Calculated properties

formula & symmetry & functional & result \\
\hline
PdAu2In & Fm-3m, #225 & PET-OMAD-S (machine-learned potential) & ΔE (vs. P4/mmm phase) 73.98 meV per atom \\
AgCuZnGeTe4 & I-4, #82 & r2SCAN+SOC & average DOS within approximately ±0.2 eV of the Fermi level 0.065 states/eV per atom \\